First-principles data

We ran scalar-relativistic CCSD(T) on the Zr + Bi system (two neutral atoms in free space) (state: lowest found, energy reference: free atoms) (remark: not checked against measurements; lacks spin-orbit coupling, which matters here) and found that its interatomic potential energy U(r) at r = 1.1 Å is 199.2 eV, its interatomic potential energy U(r) at r = 1.2 Å is 134.7 eV, its interatomic potential energy U(r) at r = 1.3 Å is 91.74 eV, its interatomic potential energy U(r) at r = 1.4 Å is 62.61 eV, its interatomic potential energy U(r) at r = 1.5 Å is 42.72 eV and its interatomic potential energy U(r) at r = 1.6 Å is 29.13 eV.
When the H + Sn system (two neutral atoms in free space) (state: lowest found, energy reference: free atoms) is calculated with scalar-relativistic LDA (remark: not checked against measurements), the interatomic potential energy U(r) at r = 0.25 Å is 660.1 eV, the interatomic potential energy U(r) at r = 0.3 Å is 447.2 eV, the interatomic potential energy U(r) at r = 0.35 Å is 309.7 eV, the interatomic potential energy U(r) at r = 0.4 Å is 218.8 eV, the interatomic potential energy U(r) at r = 0.45 Å is 157.8 eV and the interatomic potential energy U(r) at r = 0.5 Å is 116.3 eV.
We ran scalar-relativistic Hartree-Fock on an isolated Ar⁰–Ar⁰ atom pair (state: lowest found, energy reference: free atoms) (remark: the same calculation in r2SCAN missed its lab check on noble gases' repulsion below 80 eV) and found that its interatomic potential energy U(r) at r = 2.8 Å is 0.353 eV, its interatomic potential energy U(r) at r = 3 Å is 0.175 eV and its interatomic potential energy U(r) at r = 3.25 Å is 0.072 eV.
We ran scalar-relativistic MP2 on an isolated pair of neutral F and Ba atoms (lowest electronic state found, relative to the separate atoms) (remark: not checked against measurements) and found that its interatomic potential energy U(r) at r = 0.2 Å is 8948.9 eV, its interatomic potential energy U(r) at r = 0.25 Å is 5506.8 eV, its interatomic potential energy U(r) at r = 0.3 Å is 3648.6 eV, its interatomic potential energy U(r) at r = 0.35 Å is 2543.6 eV, its interatomic potential energy U(r) at r = 0.4 Å is 1809.6 eV and its interatomic potential energy U(r) at r = 0.45 Å is 1306.6 eV.
When the Ar + Co system (two neutral atoms in free space) (state: lowest found, energy reference: free atoms) is calculated with scalar-relativistic PBE0 (remark: not checked against measurements), the interatomic potential energy U(r) at r = 0.2 Å is 9212.5 eV, the interatomic potential energy U(r) at r = 0.25 Å is 5752.8 eV, the interatomic potential energy U(r) at r = 0.3 Å is 3739.0 eV, the interatomic potential energy U(r) at r = 0.35 Å is 2503.1 eV, the interatomic potential energy U(r) at r = 0.4 Å is 1738.8 eV and the interatomic potential energy U(r) at r = 0.45 Å is 1254.1 eV.
When the Mn + Fe system (two neutral atoms in free space) (state: lowest found, energy reference: free atoms) is calculated with scalar-relativistic r2SCAN (remark: not checked against measurements), the interatomic potential energy U(r) at r = 0.2 Å is 11812.9 eV, the interatomic potential energy U(r) at r = 0.25 Å is 7155.5 eV, the interatomic potential energy U(r) at r = 0.3 Å is 4587.9 eV, the interatomic potential energy U(r) at r = 0.35 Å is 3106.4 eV, the interatomic potential energy U(r) at r = 0.4 Å is 2200.1 eV and the interatomic potential energy U(r) at r = 0.45 Å is 1567.7 eV.
When an isolated pair of neutral Mg and Cu atoms (lowest electronic state found, relative to the separate atoms) is calculated with scalar-relativistic PBE0 (remark: not checked against measurements), the interatomic potential energy U(r) at r = 0.45 Å is 936.8 eV, the interatomic potential energy U(r) at r = 0.5 Å is 687.8 eV, the interatomic potential energy U(r) at r = 0.6 Å is 394.9 eV, the interatomic potential energy U(r) at r = 0.7 Å is 240.4 eV, the interatomic potential energy U(r) at r = 0.8 Å is 146.3 eV and the interatomic potential energy U(r) at r = 0.9 Å is 87.98 eV.
We ran scalar-relativistic CCSD(T) on the Te + Bi system (two neutral atoms in free space) (state: lowest found, energy reference: free atoms) (remark: not checked against measurements; lacks spin-orbit coupling, which matters here) and found that its interatomic potential energy U(r) at r = 2 Å is 4.207 eV and its interatomic potential energy U(r) at r = 2.2 Å is -0.082 eV.
We ran scalar-relativistic ωB97M-V on the He + W system (two neutral atoms in free space) (state: lowest found, energy reference: free atoms) (remark: not checked against measurements) and found that its interatomic potential energy U(r) at r = 0.35 Å is 673.0 eV, its interatomic potential energy U(r) at r = 0.4 Å is 476.2 eV, its interatomic potential energy U(r) at r = 0.45 Å is 343.7 eV and its interatomic potential energy U(r) at r = 0.5 Å is 252.3 eV.
When an isolated pair of neutral Pd atoms (lowest electronic state found, relative to the separate atoms) is calculated with scalar-relativistic Hartree-Fock (remark: not checked against measurements), the interatomic potential energy U(r) at r = 1.4 Å is 38.42 eV, the interatomic potential energy U(r) at r = 1.5 Å is 25.04 eV, the interatomic potential energy U(r) at r = 1.6 Å is 16.42 eV, the interatomic potential energy U(r) at r = 1.8 Å is 7.075 eV, the interatomic potential energy U(r) at r = 2 Å is 2.798 eV and the interatomic potential energy U(r) at r = 2.2 Å is 0.863 eV.
We ran scalar-relativistic r2SCAN on the K + Rh system (two neutral atoms in free space) (state: lowest found, energy reference: free atoms) (remark: not checked against measurements) and found that its interatomic potential energy U(r) at r = 0.6 Å is 874.0 eV, its interatomic potential energy U(r) at r = 0.7 Å is 521.3 eV, its interatomic potential energy U(r) at r = 0.8 Å is 304.7 eV, its interatomic potential energy U(r) at r = 0.9 Å is 181.1 eV, its interatomic potential energy U(r) at r = 1 Å is 110.8 eV and its interatomic potential energy U(r) at r = 1.1 Å is 69.27 eV.
When the O + S system (two neutral atoms in free space) (state: lowest found, energy reference: free atoms) is calculated with scalar-relativistic CCSD(T) (remark: not checked against measurements), the interatomic potential energy U(r) at r = 0.35 Å is 865.0 eV, the interatomic potential energy U(r) at r = 0.4 Å is 615.7 eV, the interatomic potential energy U(r) at r = 0.45 Å is 453.8 eV, the interatomic potential energy U(r) at r = 0.5 Å is 345.3 eV, the interatomic potential energy U(r) at r = 0.6 Å is 213.8 eV and the interatomic potential energy U(r) at r = 0.7 Å is 123.8 eV.